Calculated properties

At the GGA-PBEsol level, Sn<sub>2</sub>Au<sub>2</sub>InCu (space group R3m, no. 160) shows an E<sub>form</sub> of -0.1 eV per atom.
According to r²SCAN+rVV10, NiC2N2SeS (space group Cm) (-1.5% uniaxial strain along [010]) has an atomic volume of 16 A^3/atom.